Simulation summary

MgO in Fm-3m, Pb on Mg's site, net spin 0 μB at charge +2 and 1 μB at charge +1
functional: HSE06
(2+/+) charge transition level above the VBM: 2.95 eV
(2+/+) charge transition level below the CBM: 3.59 eV

gas-phase oxidative addition of CH4 to RhCl3 to form RhH(CH3)Cl3
functional: CCSD(T)//ωB97X-D3(BJ)
remark: the same calculation in ωB97M-V missed its lab check on activation energies; a ground state's spin is unsure; a large T1 diagnostic; a lower saddle may exist; its basis overbinds saddles with such heavy atoms, so the barrier is probably too low
activation enthalpy ΔH‡ at 298 K for the triplet pathway from isolated reactants: 96.3 kJ/mol

TiSi2 in Fddd, solute Os atoms, rich limits set by the pure elements or spontaneous vacancies, ignoring other compounds
functional: RPBE on r2SCAN geometries
remark: the same calculation in r2SCAN missed its lab check
Ti-rich equilibrium activation enthalpy of diffusion via V_Ti, with its most stable site as the zero of energy: 7.64 eV
equilibrium activation energy for diffusion by the Ti vacancy mechanism, relative to its most stable site (Si-rich limit): 6.04 eV

ZrSiO4 in I41/amd, vacancy of Si, net spin 2 μB at charge 0 and 1 μB at charge -1
functional: HSE06
remark: the same atoms are lower as another defect; such values missed their lab check
Franck–Condon energy EFC in final charge state 0, from the ground-state geometry of initial charge state -1: 1.33 eV
HR factor, q = 0, starting at the q = -1 geometry: 34
effective vibrational energy ħΩ of the charge 0 state along the 0/-1 configuration coordinate: 34 meV
Franck–Condon energy EFC in final charge state -1, from the ground-state geometry of initial charge state 0: 1.59 eV
HR factor, q = -1, starting at the q = 0 geometry: 34
effective vibrational energy ħΩ of the charge -1 state along the 0/-1 configuration coordinate: 42 meV